* Ca1 Cd2 Pd1 in Cmcm: DFT-r2SCAN net moment 0.00 μB per atom
* Bi1 I3 O3 Sr3 in R-3: r2SCAN+rVV10 net moment 0.00 μB per atom
* Ca1 Cr1 Fe1 O4 in Pnma: r2SCAN+U net moment 0.29 μB per atom
* Cl8 Cr1 Li5 in Cmmm: DFT-r2SCAN (remark: the magnetic order is undecided) net moment 0.21 μB per atom
* ordered AgFeTe₀.₅Se₁.₅ in C2: DFT-HSE06 net moment 0.00 μB per atom
* Bi1 Zr3 in Pm-3m: DFT-r2SCAN net moment 0.12 μB per atom
* Ni2 O4 Sc1 in I4₁/a: DFT-r2SCAN net moment 0.00 μB per atom
* Lu2Co11Ni6 in R-3m: DFT-r2SCAN net moment 1.14 μB per atom
* Cl5 I3 Si3 in P1: r2SCAN+D4 net moment 0.00 μB per atom
* Nb3 Rh1 S6 in P6₃22: DFT-r2SCAN net moment 0.00 μB per atom
* Eu1 N2 Nb1 in Fd-3m: DFT-r2SCAN net moment 1.66 μB per atom
* Lu2 O6 W1 in P-31c: DFT-r2SCAN net moment 0.00 μB per atom
* Cr3 Mg1 S4 in C2/c: DFT-r2SCAN net moment 0.00 μB per atom
* Ba1 Bi2 O6 in P-31m: r2SCANh net moment 0.00 μB per atom
* Au1 I2 Tl1 in R-3m: DFT-HSE06 net moment 0.00 μB per atom
* Al1 Mg2 Na1 Te4 in Pmn2₁: HSEsol net moment 0.00 μB per atom
* lithium tetrathioantimonate in I-43m: DFT-r2SCAN net moment 0.00 μB per atom
* Ag1 B4 S8 Sc1 in C2: DFT-r2SCAN net moment 0.00 μB per atom
* Cl4 Fe1 Li1 in P2₁/c: r2SCAN+U+rVV10 net moment 0.00 μB per atom
* ordered HfGeTe₀.₅Se₀.₅ in P4/nmm: DFT-r2SCAN net moment 0.00 μB per atom
* Ir11 W7 Zn2 in Pmm2: DFT-PBE net moment 0.00 μB per atom
* FeF6 in R-3: r2SCAN+U net moment 0.57 μB per atom
* Gd1 Pt8 Sn1 in P4/m: DFT-PBE net moment 0.00 μB per atom
* Ge1 La1 Ru1 in P4/nmm: DFT-PBE net moment 0.00 μB per atom